- Rh₃Ni (No. 187): HSE06 (remark: not the ground state; doubtful: it includes the strain energy of another functional's geometry) energy of formation 0.2 eV/atom
- YSc2In3Se6 (C2/m): vdW-DF-cx energy of formation -1.3 eV/atom
- Pt5SnP (P4/mmm): WC (remark: doubtful: it includes the strain energy of another functional's geometry) energy of formation -0.4 eV/atom
- PtAu5 (Cmmm): PBEsol energy of formation 0.0 eV/atom
- Sr4PbS5 (I4/m): MACE-MPA-0 (machine-learned potential) energy of formation -1.8 eV/atom
- CaAuAg (No. 44): LDA energy of formation -0.5 eV/atom
- Ba₂AgSi (No. 160): MS-B86bl energy of formation -0.3 eV/atom
- Na₂PdS₂ (No. 36): HSE06 energy of formation -1.0 eV/atom